Simulation summary

PBE run on hexagonal WReSe₄ (space group No. 187) finished: total magnetic moment per atom = 0.10 μB/atom
PBE run on orthorhombic MnS₂ (space group No. 58), +4.5% biaxial strain in the (001) plane, other dimensions held finished: total magnetic moment per atom = 0.00 μB/atom